First-principles data

Q: What does DD-PBE0 on HSE06 geometries give for F on O's site next to Y on Hf's site in HfO2 in Pca21 (charge -1, spin 1/2, on the O site with 3 Hf at a mean 2.10 Å, about C1 symmetry, nucleus: Hf with 7 O at 2.06 to 2.25 Å, 3.15 Å from the atom with the most spin) (remark: hardly checked against measurements for such a metal; this charge is never the stable one; the electron may be partly the host's own; the orbital term is left out, and may be large; the isotropic part lacks core polarization)?
A: The isotropic component of the ¹⁷⁷Hf hyperfine tensor is -1.67 MHz and the dipolar ¹⁷⁷Hf hyperfine coupling constant T (A∥ = a_iso + 2T) is 8.52 MHz.